{"formula": "ordered HgSe0.25S0.75", "sg": "P-43m", "xc": "r²SCAN+rVV10", "volume [Å³ per atom]": 26.4}
{"formula": "Sc3GaO6", "sg": "R-3", "xc": "HSE", "calculated least direct gap [eV]": 6.37, "calculated band gap with spin-orbit coupling [eV]": 6.26}